1. RbAlSb₂ [Cc]: r2SCAN+rVV10 heat of formation -0.42 eV atom⁻¹
2. Ba2CrMoO6 [I4/mmm]: r2SCAN+U heat of formation -2.69 eV atom⁻¹